Computed values

Na$_3$Ta$_2$BiO$_9$ (P$\bar{3}$m1, No. 164); DFT-PBEsol (remark: without LO-TO splitting); top optical phonon: 919 cm⁻¹
Ca$_2$IrRhN$_2$ (Pmmm, No. 47); vdW-DF; energy of formation: -0.89 eV per atom